Simulation summary

- zinc-blende GaAs [F-43m], Cr on Ga's site, charge 0, spin 3/2, about C3v symmetry, nucleus: As with 4 Ga at 2.45 to 2.46 Å, 6.18 Å from the atom with the most spin, mean of 6 alike: PBEsol on HSE06 geometries (remark: rough, as it's sensitive to the k-mesh) quadrupole coupling eQVzz/h of ⁷⁵As -10.6 MHz